r2SCAN+rVV10 run on Hf2AgNi (Amm2) finished: E_f = -0.09 eV/atom
r²SCAN run on In5P2As3 (I-4m2) finished: E_f = -0.38 eV/atom
LDA run on BaSrCd2Zn2 (P-3m1) finished: E_f = -0.25 eV/atom
PBEsol run on NiAlH6 (R-3) finished: E_f = 0.09 eV/atom
r2SCAN+rVV10 run on Ba2HfO4 (Pbam) finished: E_f = -3.35 eV/atom
BEEF-vdW run on ScZnGaO4 (Imma) finished: E_f = -2.36 eV/atom
SCAN run on Zr6CoSe2 (P-62m) (remark: doubtful: it includes the strain energy of another functional's geometry) finished: E_f = -0.79 eV/atom
HSE06 run on PbO2 (lead dioxide) (I4/m) finished: E_f = -0.69 eV/atom; vs observed: PbO2 (plattnerite, P42/mnm): formation enthalpy = -277.4 kJ/mol (298.15 K)
MACE-MPA-0 (machine-learned potential) run on Sb2S5 (antimony pentasulfide) (C2/c) finished: E_f = 0.10 eV/atom
PET-OMAD-S (machine-learned potential) run on BaPdZn2 (R3m) finished: E_f = -0.40 eV/atom
HSE06 run on Zr8CN (Fm-3m) finished: E_f = -0.53 eV/atom
LDA run on AgHfZn4 (P6/mmm) finished: E_f = -0.17 eV/atom
r²SCAN run on Cu2CdSnS2Te2 (C2) finished: E_f = -0.38 eV/atom
MACE-MPA-0 (machine-learned potential) run on BaAg2P2 (I4/mmm) finished: E_f = -0.48 eV/atom
LDA run on MnPt5 (Cmmm) (remark: doubtful: it includes the strain energy of another functional's geometry) finished: E_f = -0.12 eV/atom
r²SCAN run on PdNiAgIn2 (P3m1) finished: E_f = -0.23 eV/atom